At the r²SCAN level, Ir₆O₁₉Sr₄ (I23) shows a vibrational free energy (50 K) of 64 meV/atom, a vibrational free energy (100 K) of 61 meV/atom, a vibrational free energy (200 K) of 51 meV/atom, a vibrational free energy (298 K) of 32 meV/atom, a vibrational free energy (600 K) of -60 meV/atom and a vibrational free energy (1000 K) of -238 meV/atom. According to r²SCAN, marcasite-type nickel diantimonide has a highest phonon frequency of 239 cm-1, a mean phonon frequency of 150 cm-1, a Debye temperature of the mean phonon frequency of 288 K, a widest phonon gap of 33 cm-1, a zero point energy of 27.9 meV/atom and an isochoric specific heat at 298 K of 0.236 J/(g K). At the r2SCAN+rVV10 level, BaMnSe₂ (P2₁/c) (temperature: 300 K) shows a lattice thermal conductivity within one 100 nm grain (a) of 1.2 W/(m K), a lattice thermal conductivity within one 100 nm grain (b) of 1.5 W/(m K) and a lattice thermal conductivity within one 100 nm grain (c) of 1.2 W/(m K). At the r²SCAN level, pyrochlore In₂O₇Pt₂ (temperature: 600 K) shows a median free path (heat carriers) of 58 nm, a median speed (heat carriers) of 3.3 km/s and a median lifetime (heat carriers) of 19 ps. According to r²SCAN, Pr2Zn6Ge3 (P-62m) has a percent change of axes for 1 percent of volume (a) of 0.31 and a percent change of axes for 1 percent of volume (c) of 0.37. At the r²SCAN level, O₇P₂Ru (P1̄) shows a nearest neighbours (P–O) of 1.51 Å and a nearest neighbours (Ru–O) of 1.94 Å. According to r²SCAN, CuAuF6 (R-3) has a mean on site force constant (Cu) of 310 N/m, a mean on site force constant (Au) of 465 N/m and a mean on site force constant (F) of 106 N/m. According to r2SCAN+rVV10 and r2SCAN, Se₄SnSrZn (Ama2) has a hole Frohlich coupling of 1.57, a hole polaron binding of 37 meV, a hole polaron mass of 1.2 m_e and a mean longitudinal polar phonon of 23 meV. At the r2SCAN+U level, NaFePO4 (Pnma) (at 600 K) shows a lattice thermal conductivity within one 100 nm grain (a) of 1.4 W/(m K), a lattice thermal conductivity within one 100 nm grain (b) of 2.4 W/(m K) and a lattice thermal conductivity within one 100 nm grain (c) of 1.9 W/(m K). According to r²SCAN, MgNH (magnesium imide) (P6/m) has a rms displacement at 298 K (Mg, c) of 0.092 Å, a rms displacement at 298 K (Mg, perpendicular to c) of 0.108 Å, a rms displacement at 298 K (N, c) of 0.096 Å, a rms displacement at 298 K (N, perpendicular to c) of 0.102 Å, a rms displacement at 298 K (H, c) of 0.282 Å and a rms displacement at 298 K (H, perpendicular to c) of 0.167 Å. According to r2SCAN with spin–orbit coupling, conduction electrons in AlLa₃O₆ (Cmc2₁) has a Seebeck coefficient at 900 K (doping 1e+18 per cm³) of -774 μV/K, a Seebeck coefficient at 900 K (doping 1e+19 per cm³) of -575 μV/K, a Seebeck coefficient at 900 K (doping 1e+20 per cm³) of -378 μV/K and a Seebeck coefficient at 900 K (doping 1e+21 per cm³) of -184 μV/K. According to r²SCAN, Ga₂S₂Te (I4₁md) has a band edge's slope at 300 K (conduction edge at a fixed lattice) of -0.40 meV/K, a band edge's zero point shift (conduction edge at a fixed lattice) of -66 meV and a band edge's shift at 300 K (conduction edge at a fixed lattice) of -148 meV.